Simulation summary

Pd2ScTe4 (P-3m1) by r2SCAN+rVV10 => formation enthalpy -0.66 eV per atom
MnAg3Sn4 (P-3m1) by r²SCAN => formation enthalpy 0.08 eV per atom